DFT results

We ran r²SCAN+rVV10 on HF-modified GaN(0001) (3.8 HF adsorbed per nm², top Ga initially 75% OH-capped and 25% H2O-capped) (1.05 nm² cell) (remark: a rebuilt layer, which a real surface needn't reach; the polar slab has an unscreened field; the starting surface has a lower form) and found that its change in vacuum level on surface modification, aligned to the potential in the slab interior is 0.68 eV.

When aqueous-phase Si–Br cleavage through NH3 attack on a Si(SiH3)3–Br cluster representing silicon after halogen etching (3 further explicit waters, etchant at 1 mol/L, associative path) is calculated with LC-ωPBE-D3(BJ)/SMD//B3LYP-D4 (remark: this method missed its lab check; no saddle was found, so a constrained structure stands in for it), the free energy of the second transition state (Si–Br bond breaking) relative to the isolated reactants at 25 °C is 30.1 kJ/mol.